| formula | space group | system | theory | remark | result |
|---|---|---|---|---|---|
| CoRu | Pmma | Ru 3d core level, reference: ruthenium, in space group 194 | DFT (r2SCAN) | - | Fermi-referenced E_B 279.83 eV; core-level binding energy shift -0.17 eV; core-level shift in the initial-state approximation -0.10 eV; final-state contribution to the core-level shift -0.07 eV |
| beta-Zn2P2O7 | C2/m | hole transport | HSE06+SOC | - | largest ratio of power factor to scattering time at room temperature 6.5 ×10¹⁰ W/(m K² s); largest ratio of power factor to scattering time at 600 K 16 ×10¹⁰ W/(m K² s); largest ratio of power factor to scattering time at 900 K 24 ×10¹⁰ W/(m K² s) |
| MgInAlTe4 | I-4 | - | r2SCAN+rVV10 | without LO-TO splitting | highest-frequency Γ mode without LO–TO splitting 323 cm⁻¹ |
| GaAlN2 | Pmc2_1 | hole transport | HSE06+SOC | - | Seebeck coefficient at 900 K and a carrier concentration of 1e+18 cm⁻³ 794 μV/K; Seebeck coefficient at 900 K and a carrier concentration of 1e+19 cm⁻³ 596 μV/K; Seebeck coefficient at 900 K and a carrier concentration of 1e+20 cm⁻³ 399 μV/K; Seebeck coefficient at 900 K and a carrier concentration of 1e+21 cm⁻³ 210 μV/K |
| Mg3Al2Si3O12 garnet | - | - | DFT (r2SCAN) | - | Froehlich coupling parameter of the electron polaron 2.42; electron polaron stabilization energy 185 meV; electron polaron effective mass 0.66 m0; hole Fröhlich coupling constant 10.6; mean LO phonon frequency ω_LO 74 meV |
| Gd2Ge2O7 | Fd-3m | - | DFT (r2SCAN) | - | maximum phonon frequency 748 cm⁻¹; average phonon wavenumber 370 cm⁻¹; first-moment Debye temperature 709 K; largest phonon DOS gap 0 cm⁻¹; vibrational energy at 0 K 68.7 meV atom⁻¹; constant-volume specific heat capacity at 298 K 0.361 J/(g K) |
| CuZnGaSe3 | Cm | hole transport | r2SCAN+SOC | The undoped crystal's own electrons and holes change the coefficient by 10 μV/K or more up to 10¹⁸ per cm³ at 600 K and up to 10¹⁹ at 900 K, and the second set's often at heavier doping and lower temperature too. Those values, of which some even have their sign reversed, hang on the gap, and on giving electrons and holes the same relaxation time. r2SCAN usually makes a gap too narrow. HSE06 gives these bands a gap of 1.17 eV | Seebeck coefficient at room temperature and a carrier concentration of 1e+18 cm⁻³ 552 μV/K; Seebeck coefficient at room temperature and a carrier concentration of 1e+19 cm⁻³ 354 μV/K; Seebeck coefficient at room temperature and a carrier concentration of 1e+20 cm⁻³ 166 μV/K; Seebeck coefficient at room temperature and a carrier concentration of 1e+21 cm⁻³ 31 μV/K |
| Na2MgSn | P6_3/mmc | at 300 K | DFT (r2SCAN) | - | median phonon mean free path for heat conduction 18 nm; median group velocity v_g of the heat carriers 2.3 km s⁻¹; median lifetime of the phonons responsible for heat conduction 7.3 ps |
| Mg(H2PO4)2·2H2O | P2_1/c | - | r2SCAN+rVV10 | - | first moment of the normalized magnesium partial phonon density of states 311 cm⁻¹; first moment of the normalized hydrogen partial phonon density of states 1650 cm⁻¹; first moment of the normalized phosphorus partial phonon density of states 638 cm⁻¹; first moment of the normalized oxygen partial phonon density of states 494 cm⁻¹ |
| Ca2Ga2Se2S3 | P-3m1 | at 300 K | r2SCAN+rVV10 | - | a-axis lattice thermal conductivity 14 W/mK; lattice contribution to the b-axis thermal conductivity 14 W/mK; lattice thermal conductivity along the c axis 1.3 W/mK |
| Co5Al | Cmmm | - | DFT (PBEsol) | - | 300 K current-weighted mean free path of conduction electrons 19 nm; transport spin polarization P (majority minus minority) 88 % |
| Li2SrTa2O7 | Cmcm | - | hybrid DFT (HSE06) | - | optical permittivity ε_opt 3.99; refr. index 2.00; optical birefringence 0.059; normal-incidence reflectivity from ε_∞ 0.111; electronic polarizability α_e 16.8 Å³ per formula unit |